Calculated properties

## MgCdZn2O4 [Pmm2, orthorhombic]
r2SCAN+rVV10 results
ΔHf: -1.83 eV/atom

## DyWO4 [Cmmm, orthorhombic]
DFT (PBEsol) results
ΔHf: -2.62 eV/atom

## Rb5K3S4 [Pm, monoclinic]
DFT (LDA) results
ΔHf: -1.15 eV/atom

## Li2InGaO4 [I-4]
MACE-MPA-0 (machine-learned potential) results
ΔHf: -1.98 eV/atom

## SrAgPdSi2 [I-4m2]
SevenNet-l3i5 (machine-learned potential) results
ΔHf: -0.50 eV/atom

## Hf3Se2 [I4/mmm, tetragonal]
DFT (LDA) results
ΔHf: -1.01 eV/atom

## Zr3SeS [Cmcm, orthorhombic]
rev-vdW-DF2 results
remark: doubtful: it includes the strain energy of another functional's geometry
ΔHf: -1.23 eV/atom

## NbNi2Al3 [P4/mmm, tetragonal]
hybrid DFT (HSE06) results
remark: doubtful: it includes the strain energy of another functional's geometry
ΔHf: -0.63 eV/atom

## InGa3AlSb5 [Imm2, orthorhombic]
optB88-vdW results
remark: doubtful: it includes the strain energy of another functional's geometry
ΔHf: -0.14 eV/atom

## K2TeBr4I2 [C2/m, monoclinic]
DFT (r2SCAN) results
ΔHf: -1.19 eV/atom

## Ni2InSn [P63/mmc]
DFT (PBEsol) results
ΔHf: -0.20 eV/atom

## Zr5WC3 [P3m1, trigonal]
MACE-MPA-0 (machine-learned potential) results
ΔHf: -0.51 eV/atom

## SrCaPt2Al [Imm2]
DFT (r2SCAN) results
ΔHf: -1.00 eV/atom

## Ni3AgAu2In6 [R-3, rhombohedral]
PET-OMat-S (machine-learned potential) results
ΔHf: -0.13 eV/atom

## Y2ScInN4 [P4/mmm]
PET-MAD-S 1.6 (machine-learned potential) results
ΔHf: -1.49 eV/atom

## Zr4SiGe3 [Pm]
PET-MAD-S 1.6 (machine-learned potential) results
ΔHf: -0.90 eV/atom